Calculated properties

crystal & space group & system & functional & remark & result \\
\hline
intermetallic BaCaZn & P4/mmm & - & N12 & doubtful: it includes the strain energy of another functional's geometry & formation energy -0.03 eV/atom \\
chromium titanium hafnium nitride CrTiHfN3 & P3m1 & neutral vacant Cr site, 24-atom cell, from the pure elements & vdW-DF2 & not the ground state; doubtful: it includes the strain energy of another functional's geometry & formation energy -0.04 eV \\